First-principles data

rhombohedral As1 Cd1 In1 S1 (space group R3m) by r2SCAN+SOC => average electron effective mass 0.05 m_e
Fr2NaInF6 (space group Fm-3m) by r2SCAN => average electron effective mass 0.47 m_e
orthorhombic Ca1 Mg1 S2 (space group Cmcm) by WC => average electron effective mass 0.57 m_e
tetragonal ordered Cs0.25K0.75VN2 (space group P-4m2) by WC => average electron effective mass 0.20 m_e
monoclinic S1 Se1 Sr3 Te1 (space group C2/m) by PBEsol (remark: doubtful: it relaxed to a cell whose proportions differ from the given one's by over 8%) => average electron effective mass 0.36 m_e
TiP2O6F2 (space group P-3) by r2SCAN (remark: doubtful) => average electron effective mass 1.97 m_e
tetragonal C1 P2 Zn1 (space group I-42d) by PBEsol => average electron effective mass 0.57 m_e
monoclinic In2 S1 Se2 (space group C2/m), atomically thin sheet, layer number N = 1 by LDA => average electron effective mass 0.20 m_e